ordered Hf0.5Zr0.5S2 (space group P-4m2); PET-OMAD-S (machine-learned potential) (remark: without LO-TO splitting); top zone-centre optical mode: 373 cm-1
4H-GeC, under biaxial strain of -2% in the (0001) plane; LDA; energy relative to the unstrained structure: 15.92 meV atom⁻¹; ⟨σ_∥⟩ (tension positive): -11.60 GPa
ordered AlP0.2As0.8 (space group R3m); SevenNet-0+D3(BJ) (machine-learned potential); formation energy per atom: -0.46 eV/atom
Fe-Pt-Ni compound Fe2PtNi (space group P2/m), under biaxial strain of -1.5% in the (001) plane; PBE; average volume per atom: 12.5 A^3/atom